Calculated properties

Compound	Symmetry	Functional	Result
AgMn2AlTe4	C2	r2SCAN+rVV10	ρ_calc 5.48 g/cc; formation energy with respect to competing phases 59 meV atom⁻¹; atomisation energy per atom 3.41 eV atom⁻¹
Sc3Pt4In	Pmma	DFT-r2SCAN	ρ_calc 12.11 g/cc; formation energy with respect to competing phases 17 meV atom⁻¹; atomisation energy per atom 5.80 eV atom⁻¹; DOS at EF 0.46 per eV per atom